Simulation summary

formula; space group; system; theory; remark; substitution energy [eV]
Y3Ru2Au; P4/mmm; Cu substituting for Au, 1 in 4; SOGGA; doubtful: it includes the strain energy of another functional's geometry; 1.3
VZrGe; I4/mmm; Ti incorporated on the vanadium sublattice, 1 in 10; HSE; doubtful: it includes the strain energy of another functional's geometry; -0.2